DFT results

We ran DFT (PBEsol) on CoAuSn₈ in C222, no. 21 and found that its atomic volume is 23.2 A^3/atom. When TiMoN2 in P63/mmc (-3% biaxial strain in the (0001) plane) is calculated with AM05, the atomic volume is 9.2 A^3/atom.